Computed values

- 3C-SiC (F-43m), Na on Si's site, neutral, 3 unpaired electrons: PBEsol (partly with r2SCAN force constants) + T-matrix and Boltzmann transport (remark: the same calculation in r2SCAN missed its lab check; leaves out scattering by the defect's spin or reorientation; may not be converged in the phonon mesh; the change in the bonds probably reaches beyond the atoms calculated; rough, as it's largely extrapolated to long waves; from a small supercell, whose images affect the defect strongly) lattice thermal conductivity at room temperature for a defect concentration of 1 × 10²¹ cm⁻³ 77.0 W m-1 K-1